Compound  Symmetry  System  Method  Volume [Å³ per atom]
Co4B3  C2/c  biaxial ε_∥ = +3%, (100) plane  PBE  8.6
MgGe2SnTe5  P3m1  uniaxially strained by -1% along [0001]  rev-vdW-DF2  28.4
MnCoPtNi5  Immm  -  PET-OMat-S (machine-learned potential)  11.8
GaInAl2N4  P2/m  -  PBEsol  9.7
TiVCN  P4/mmm  -  r²SCAN  9.3
La2MoSbSe2  P-4m2  -  PET-OMat-S (machine-learned potential)  27.1
TaRuCN  R3m  -  AM05  10.5
CoMg2  P-3m1  -  PBE  17.1
W2CrO9  Cmmm  -  PBE  14.6
Ti3Pt3Ge2Si  P3m1  -  PET-OMat-S (machine-learned potential)  17.6
CsB2C6  Amm2  -  PBE  15.8
Sn5Si3  P3m1  -  PBEsol  28.5